Computed values

| compound | system | theory | remark | ¹¹⁵In NMR quadrupolar coupling parameter C_Q [MHz] |
|---|---|---|---|---|
| amorphous In-Ga-O with In:Ga = 1:1 | In atom (bonded to 5 O; 2.60 Å from the defect) at interstitial H (charge -1; as a hydroxyl; nearest metals Ga at 2.6 Å, In at 2.6 Å, In at 2.6 Å, In at 2.7 Å and In at 3.2 Å) | LAK on r2SCAN geometries | such values missed their lab check, which had only other elements; a learned potential made the glass; it may ionize in a larger cell; metals trap two of the electrons, and in HSE06 such forms are almost never as stable as charge +1 | -222 |